intermetallic Zr2NbIn, (110) slab, approximately 12 Å thick, with Pb on the outermost In sites by PBEsol → workfunction 4.31 eV
Sb4AsTe7 in P-3m1, Cl substituting for Te (site 4 of 4), 14.3% Cl by sX-LDA → DOS within ~0.4 eV of E_F 0.324 states/eV per atom
intermetallic Nb3Ni2 in I4/mmm by MVS → DOS within ~0.4 eV of E_F 0.913 states/eV per atom
potassium sodium phosphide KNa2P, (110) slab, roughly 8 angstroms thick, using the ordered phase's crystallographic axes by HSE06 → calculated E_gap 0.62 eV
yttrium lutetium oxide YLuO3 in R3c, neutral vacant Lu site, relative to the pure elements, supercell of 30 atoms by PBEsol → ΔE_f 13.37 eV
lutetium iridium oxide Lu6IrO12 in R-3 by optB88-vdW → magnetic moment 0.16 μB/atom
ordered Mg0.125Cd0.375Hg0.5Se in C2 by LDA (remark: doubtful: it includes the strain energy of another functional's geometry) → MgHgSe2–CdHgSe2 mixing energy (C2/c endmembers as reference) 0.871 meV atom⁻¹
YFeIrSi2 in I-4m2, (100) surface, 4.0 Å film by PBEsol → workfunction 4.16 eV
Ti5Pt5Ge3Si2 in R3m by r²SCAN+D3(BJ) (remark: doubtful: it includes the strain energy of another functional's geometry) → formation energy -1.00 eV per atom
ordered TaSe0.25S1.75 in R3m by r²SCAN → DOS within ~0.4 eV of E_F 0.434 states/eV per atom
FrNaH2 in P4/nmm, neutral H vacancy (4-fold site), 32-atom cell by PBEsol → total magnetic moment per cell 1 Bohr magnetons, highest spin magnetic moment among all atomic sites 0.013 Bohr magnetons
Bi2InSbTe6, (010) slab, roughly 10 angstroms thick, using the ordered phase's crystallographic axes by HSE06 → workfunction 4.29 eV